DFT results

BeCdZnTe3 in P3m1; mBEEF (remark: doubtful: it includes the strain energy of another functional's geometry); E_f: -0.45 eV/atom
Ge2SSe in Pmn2_1, orthorhombic; MS2 (remark: doubtful: it includes the strain energy of another functional's geometry); E_f: -0.22 eV/atom